We ran DFT-LDA on a film, in (10$\bar{1}$0) orientation, of Ti (titanium) (film thickness ~13 Å) and found that its lattice constant a is 2.771 Å, its lattice constant b is 4.452 Å, its mean distance to the nearest neighbour is 2.627 Å and its height between the outermost atoms is 11.25 Å. We ran r2SCAN+rVV10 on the Vac$_\text{P}$ (q = 0) defect in a sheet of Cu$_{2}$WP$_{2}$Cl$_{2}$ (28-atom supercell, elemental reference states) (remark: doubtful: it includes the strain energy of another functional's geometry) and found that its formation energy is 1.6 eV. We ran PBE+D3(BJ) on the Se$_\text{S}$ (q = 0) defect (site 2 of 3) in Mo$_{2}$S$_{3}$Se (No. 164) (36-atom supercell, elemental reference states) and found that its formation energy is 0.5 eV. When CsKLiLaCl6 (I-4m2) is calculated with DFT (PBE), the energy of mixing from Cs2LiLaCl6 and K2LiLaCl6 in the Fm-3m structure is 1.370 meV/atom. When LiNO2 (Imm2, orthorhombic) is calculated with DFT (PBE), the static dielectric constant is 19. We ran r2SCAN meta-GGA on the Pd$_{4}$Se(001) surface (No. 114) (11.3 Å slab) and found that its work function is 4.7 eV. When the (010) surface of Os2P2NCl (Pc) (5.6 Å film) is calculated with SevenNet-l3i5+D3(BJ) (machine-learned potential), the surface energy is 0.4 J/m². When the tetragonal tungsten trioxide(100) surface (No. 130) (5.3 Å slab) is calculated with DFT (PBE), the calculated band gap is 2.7 eV. Experimentally, bulk WO3 (phase not stated) has a band gap of 2.8 eV (orthorhombic).